First-principles data

## BaBOF3 (space group P21/c), H substituting for F (site 2 of 3), 1 in 24
HSE results
cell parameter a: 4.695 Å
cell parameter along the b axis: 15.57 Å
lattice constant c: 4.404 Å
mean dopant-site bond length (CN = 14): 3.051 Å
relative change in volume per atom: 0.147 %

## monoclinic InMg7 (space group C2/m)
r²SCAN results
cell parameter a: 6.340 Å
cell parameter along the b axis: 6.317 Å
lattice constant c: 9.499 Å

## VNb2C2, thin film exposing the (001) face, about 11 Å thick (on the ordered crystal's own axes)
GGA-PBEsol results
cell parameter a: 4.469 Å
cell parameter along the b axis: 9.703 Å
average nearest-neighbor distance: 2.009 Å
out-of-plane distance between the outermost atoms: 9.677 Å

## monoclinic Al2CuTi (space group Cm)
r²SCAN results
cell parameter a: 4.835 Å
cell parameter along the b axis: 2.792 Å
lattice constant c: 9.030 Å

## AlGeP (space group P3m1)
r²SCAN results
cell parameter a: 3.917 Å
lattice constant c: 9.632 Å
crystal density: 3.389 g/cc
average nearest-neighbor distance: 2.377 Å
minimum interatomic distance: 2.361 Å

## rhombohedral Zn4Sc2YMg (space group R-3m)
r²SCAN results
cell parameter a: 4.721 Å
lattice constant c: 23.94 Å

## orthorhombic Al3W (space group Pmm2)
r²SCAN results
cell parameter a: 2.759 Å
cell parameter along the b axis: 4.577 Å
lattice constant c: 4.808 Å

## VNCl4 (space group P-1)
r²SCAN+D3(BJ) results
cell parameter a: 5.890 Å
cell parameter along the b axis: 7.069 Å
lattice constant c: 7.616 Å

## rhombohedral Sr4N2HBr (space group R-3m), carbon replacing nitrogen, 1 in 8
r²SCAN results
cell parameter a: 3.902 Å
lattice constant c: 40.83 Å
mean dopant-site bond length (CN = 6): 2.675 Å
relative change in volume per atom: 1.306 %

## Mg2Cd3STe4 (space group Cm), Al substituting for Cd (site 1 of 3), 1 in 9
r²SCAN results
cell parameter a: 14.91 Å
cell parameter along the b axis: 4.493 Å
lattice constant c: 11.11 Å
mean dopant-site bond length (CN = 4): 2.570 Å
relative change in volume per atom: -0.191 %

## tetragonal PbTiO3 (space group P4mm), Ba substituting for Ti, 1 in 8
GGA-PBEsol results
cell parameter a: 3.811 Å
lattice constant c: 4.873 Å
mean dopant-site bond length (CN = 5): 2.526 Å
relative change in volume per atom: 11.43 %

## tetragonal ZnAg2AsS4 (space group I-4)
r²SCAN results
cell parameter a: 5.781 Å
lattice constant c: 10.64 Å

## Mo2NbSe6, free-standing 2D crystal
r²SCAN results
cell parameter a: 3.378 Å
cell parameter along the b axis: 17.52 Å
out-of-plane distance between the outermost atoms: 3.366 Å

## rhombohedral Al3Pd4Zr (space group R-3m), hafnium replacing zirconium, 1 in 4
r²SCAN results
cell parameter a: 4.391 Å
lattice constant c: 22.18 Å
mean dopant-site bond length (CN = 14): 2.944 Å
relative change in volume per atom: -0.909 %

## molybdite (molybdenum trioxide), arsenic replacing molybdenum, 12.5% As
r²SCAN+rVV10 results
cell parameter a: 13.76 Å
cell parameter along the b axis: 3.673 Å
lattice constant c: 3.879 Å
mean dopant-site bond length (CN = 4): 1.776 Å
relative change in volume per atom: -0.917 %

## GeSi3C3Sn (space group Pm), Sb substituting for Sn, 1 in 4
r²SCAN results
cell parameter a: 5.800 Å
cell parameter along the b axis: 3.284 Å
lattice constant c: 5.924 Å
mean dopant-site bond length (CN = 4): 2.423 Å
relative change in volume per atom: 1.048 %